Crystal, Space group, Case, Theory, Remark, Specific surface energy [J m-2], experiment
PdNi, C2/m, "(001) surface, 13.0 Å film", LDA, doubtful: it includes the strain energy of another functional's geometry, 2.45, -
Fe2CoNi, P4/mmm, "(110) surface, 8.2 Å film", EAM (force field), -, 1.66, -
hexagonal gallium phosphide, -, "(11-20) surface plane, film thickness 9.6 Å", SevenNet-0 (machine-learned potential), -, 0.65, "GaP (F-43m): surface energy = 0.94 J/m² ((110) face, fracture energy, fracture experiments)"
hexagonal titanium arsenide, P6_3/mmc, "(11-20) surface plane, film thickness 7.3 Å", PET-OMat-S (machine-learned potential), -, 1.26, -